Simulation summary

orthorhombic SiC(100) (Ama2, orthorhombic), 5.7 Å slab / AM05 / density of states within about 0.2 eV of the Fermi level: 0.338 states/eV per atom
rock-salt ZrN (Fm-3m), neutral N vacancy, 54-atom cell / GGA-PBEsol / mean outward shift of the defect site's first shell of neighbours: 0.060 Å / largest shift of a host atom: 0.060 Å